Computed values

formula  case  functional  remark  result
amorphous ternary oxide containing indium and zinc in a mole ratio of 1 to 1  Zn atom (bonded to 4 O; 3.41 Å from the defect) at interstitial H (charge -1; as H on metal; nearest metals Zn at 1.6 Å, In at 2.0 Å, In at 2.7 Å, Zn at 2.7 Å and Zn at 2.8 Å)  LAK on r²SCAN geometries  such values missed their lab check; a learned potential made the glass; usually not the lowest form at this charge; includes a lasting rearrangement of the glass  quadrupole coupling C_Q of ⁶⁷Zn 14.0 MHz
amorphous Ga-Zn oxide (Ga:Zn = 1:5)  Zn atom (bonded to 4 O at 1.90 to 2.08 Å), defect-free, quenched sample 4  DFT (r2SCAN)  such values missed their lab check; a learned potential made the glass  quadrupole coupling C_Q of ⁶⁷Zn 23.7 MHz; field-gradient asymmetry η 0.48